Simulation summary

We ran vdW-DF-cx on V_Mn^{0} in FeCr3Mn2O8 (No. 166) (28-atom cell) (remark: doubtful: the run may have ended in a false, metastable or unconverged electronic or spin state) and found that its net spin magnetic moment per cell is 8.934 Bohr magnetons.